{"compound": "hafnon (hafnium silicate)", "system": "v_Si-Ti_Hf pair, in its lowest form at each charge", "method": "DD-r2SCAN", "remark": "the supercell may bias an open shell's anisotropy; not checked against measurements", "sensitivity of the defect formation energy to biaxial tensile strain in the (001) plane, charge state -3, electron chemical potential at the VBM [meV/%]": -45, "strain derivative of the defect formation energy for uniaxial stress along [100] (tensile strain positive), charge state -3, EF at the VBM, minimum over defect orientations [meV/%]": -29, "strain coefficient of the formation energy (tension positive) for uniaxial loading along [100] with free lateral relaxation, most positive over orientations, charge -3, Fermi level at EV [meV/%]": -13}
{"compound": "baddeleyite-type hafnium oxide", "system": "Ca_Hf-C_O pair, in its lowest form at each charge", "method": "DD-r2SCAN", "remark": "the supercell may bias an open shell's anisotropy; not checked against measurements", "sensitivity of the defect formation energy to biaxial tensile strain in the (001) plane, charge state -1, electron chemical potential at the VBM [meV/%]": -304, "dE^f/dε under [100] uniaxial tension, charge state -1, EF = EV [meV/%]": -164}
{"compound": "beta-Ga2O3", "space_group": "C2/m", "system": "C on O's site next to Fe on Ga's site, in its lowest form at each charge", "method": "HSE06 hybrid DFT", "remark": "the supercell may bias an open shell's anisotropy; not checked against measurements", "sensitivity of the defect formation energy to biaxial tensile strain in the (001) plane, charge state +1, electron chemical potential at the VBM [meV/%]": -248, "dE^f/dε under [100] uniaxial tension, charge state +1, EF = EV [meV/%]": -103}
{"compound": "rhombohedral lanthanum aluminate", "space_group": "R-3c", "system": "Mg_Al-F_O pair, in its lowest form at each charge", "method": "HSEsol", "remark": "rough, as the host's stress is far from linear; the supercell may bias an open shell's anisotropy; not checked against measurements", "sensitivity of the defect formation energy to biaxial tensile strain in the (001) plane, charge state +1, electron chemical potential at the VBM [meV/%]": -194, "strain derivative of the defect formation energy for uniaxial stress along [100] (tensile strain positive), charge state +1, EF at the VBM, minimum over defect orientations [meV/%]": -40, "strain coefficient of the formation energy (tension positive) for uniaxial loading along [100] with free lateral relaxation, most positive over orientations, charge +1, Fermi level at EV [meV/%]": -29}
{"compound": "monoclinic ZrO2", "space_group": "P21/c", "system": "La on Zr's site next to Nb on Zr's site, in its lowest form at each charge", "method": "r2SCAN meta-GGA", "remark": "the supercell may bias an open shell's anisotropy; not checked against measurements", "sensitivity of the defect formation energy to biaxial tensile strain in the (001) plane, charge state -1, electron chemical potential at the VBM [meV/%]": -227, "dE^f/dε under [100] uniaxial tension, charge state -1, EF = EV [meV/%]": -98}
{"compound": "HZO", "space_group": "Pc", "system": "Y_Hf-N_O pair, an ordered alloy, in its lowest form at each charge", "method": "r2SCAN meta-GGA", "remark": "the supercell may bias an open shell's anisotropy; not checked against measurements", "sensitivity of the defect formation energy to biaxial tensile strain in the (001) plane, charge state +3, electron chemical potential at the VBM [meV/%]": -272, "dE^f/dε under [100] uniaxial tension, charge state +3, EF = EV [meV/%]": -129}
{"compound": "alpha-quartz SiO2", "space_group": "P3221", "system": "B on Si's site next to Mg on Si's site, in its lowest form at each charge", "method": "r2SCAN meta-GGA", "remark": "the supercell may bias an open shell's anisotropy; not checked against measurements", "sensitivity of the defect formation energy to biaxial tensile strain in the (001) plane, charge state -2, electron chemical potential at the VBM [meV/%]": -36, "strain derivative of the defect formation energy for uniaxial stress along [100] (tensile strain positive), charge state -2, EF at the VBM, minimum over defect orientations [meV/%]": -44, "strain coefficient of the formation energy (tension positive) for uniaxial loading along [100] with free lateral relaxation, most positive over orientations, charge -2, Fermi level at EV [meV/%]": 28}